{"compound": "Si–Ge bond cleavage in Si(OH)3-Ge(SiH3)3 (a cluster model of SiGe) by HF in aqueous solution", "system": "3 further explicit waters, etchant at 1 mol/L, associative path", "method": "r2SCAN-D4/SMD//B3LYP-D4", "remark": "this method missed its lab check; the change with temperature is unreliable; ωB97M-V's barriers for Ge and SiGe are far above those from measured etch rates", "lg(k/s⁻¹) per bond from Eyring theory at 80 °C and c(etchant) = 1 mol/L": 3.7}
{"compound": "Ga-As bond oxidation in an aqueous medium with Br2 as the oxidizing agent (GaAs represented by a GaCl2(H2O)-AsH2 cluster)", "system": "3 further explicit waters, etchant at 1 mol/L, multistep oxidation", "method": "PBE0-D3(BJ)/SMD//B3LYP-D4", "remark": "this method missed its lab check; the change with temperature is unreliable; the metal has fewer neighbors than in many solids, so may react far more easily than its film; the metal may hold too few waters; ωB97M-V's barriers on metals are below measured ones", "lg(k/s⁻¹) per bond from Eyring theory at 80 °C and c(etchant) = 1 mol/L": 10.6}
{"compound": "aqueous cleavage of the Si-O bond of Si(CF3)(OH)2-OSiH3 (a cluster model of a low-k film or a silane's monolayer) by OH⁻", "system": "3 further explicit waters, etchant at 1 mol/L, associative path", "method": "LC-ωPBE-D3(BJ)/SMD//B3LYP-D4", "remark": "this method missed its lab check; the change with temperature is unreliable", "lg(k/s⁻¹) per bond from Eyring theory at 80 °C and c(etchant) = 1 mol/L": 5.3}
{"compound": "Si-Si bond of SiH2-Si on an edge of an H-terminated ten-atom silicon cluster (a (100) surface model), oxidized by H2O2 in the presence of F⁻ in water", "system": "3 further explicit waters, etchant at 1 mol/L, its parts already together, multistep oxidation", "method": "LC-ωPBE-D3(BJ)/SMD//B3LYP-D4", "remark": "this method missed its lab check; the change with temperature is unreliable", "log10(k_Eyring/s⁻¹) per bond at 80 °C with 1 mol/L pre-associated etchant": -7.0}